{"formula": "InGaPSb", "sg": "Pmm2", "xc": "GGA-PBEsol", "volume [Å³/atom]": 26.8}
{"formula": "CGe", "sg": "No. 187", "case": "-3% isotropic strain within the (0001) plane", "xc": "LDA", "volume [Å³/atom]": 11.3}
{"formula": "Ba2GeO4", "sg": "No. 139", "case": "+2% uniaxial strain parallel to [001]", "xc": "PBEsol+D3", "volume [Å³/atom]": 14.8}
{"formula": "TiTa3Nb2C6", "sg": "P3m1", "xc": "r²SCAN", "volume [Å³/atom]": 11.0}
{"formula": "cesium zinc hydride Cs2ZnH4", "sg": "No. 139", "xc": "rev-vdW-DF2", "volume [Å³/atom]": 18.4}
{"formula": "Na2Pt3Se4", "sg": "Fmmm", "xc": "PET-OMat-S (machine-learned potential)", "remark": "doubtful: it relaxed to a cell whose proportions differ from the given one's by over 8%", "volume [Å³/atom]": 23.6}
{"formula": "CGe4Si3", "sg": "No. 6", "xc": "GGA-PBEsol", "volume [Å³/atom]": 18.5}
{"formula": "Sr-Pt-Au compound SrPt2Au3", "sg": "No. 191", "xc": "HSE", "volume [Å³/atom]": 20.3}
{"formula": "Cd4SSe2Te", "sg": "Pmm2", "xc": "LDA", "volume [Å³/atom]": 27.9}
{"formula": "NaIrS2", "sg": "P63/mmc", "xc": "r²SCAN", "volume [Å³/atom]": 18.1}
{"formula": "HfAl5", "sg": "Cmmm", "case": "+1% uniaxial strain along [001]", "xc": "GGA-PBEsol", "volume [Å³/atom]": 16.7}
{"formula": "C3Si5", "sg": "No. 121", "xc": "SCAN+rVV10", "volume [Å³/atom]": 12.4}
{"formula": "infinite-layer CaCuO2", "case": "+1% uniaxial strain parallel to [100]", "xc": "GGA-PBEsol", "volume [Å³/atom]": 11.5}
{"formula": "Hf-Pt-Ag compound HfPt2Ag", "sg": "No. 139", "xc": "GGA-PBEsol", "volume [Å³/atom]": 16.3}
{"formula": "TiTaNb2", "sg": "F-43m", "xc": "r²SCAN+SOC", "volume [Å³/atom]": 17.8}
{"formula": "MgHg3S2Te2", "sg": "R3m", "case": "-1% biaxial strain in the (0001) plane", "xc": "MACE-MPA-0 (machine-learned potential)", "volume [Å³/atom]": 31.1}